Calculated properties

ordered SnGe0.5Si1.5N4 (#6) by LDA → energy of mixing from Sn3Si3N8 and Ge3Si3N8 in the Pm structure 20.96 meV/atom